DFT results

Within r2SCAN, amorphous Si89Sr11 oxide (remark: a learned potential made the glass) is found to have a static dielectric constant of 4.76.
melt-quenched amorphous Ta2O5-ZrO2-TiO2 (molar ratio 56.2:31.2:12.5) was studied in r2SCAN (remark: a learned potential made the glass), where its static dielectric constant equals 21.0.
melt-quenched amorphous Sn0.45In0.42Zn0.13O1.66 was studied in r2SCAN (remark: a learned potential made the glass), where its static dielectric constant equals 16.5.
Within r2SCAN, amorphous Si72Al28 oxynitride with 24% N (remark: a learned potential made the glass) is found to have a static dielectric constant of 6.21.
melt-quenched amorphous SnO2-In2O3-WO3 (molar ratio 79.3:11.7:8.9) was studied in r2SCAN (remark: a learned potential made the glass), where its static dielectric constant equals 15.3.
Within r2SCAN, melt-quenched amorphous SnO2-MgO-In2O3-Ga2O3 (molar ratio 52.6:30.4:10.5:6.4) (remark: a learned potential made the glass) is found to have a static dielectric constant of 12.7.
Within r2SCAN, melt-quenched amorphous SiO2-Y2O3 (molar ratio 78:22) (remark: a learned potential made the glass) is found to have a static dielectric constant of 8.00.
Within r2SCAN, amorphous Si68Ca25K7 oxide (remark: a learned potential made the glass) is found to have a static dielectric constant of 6.09.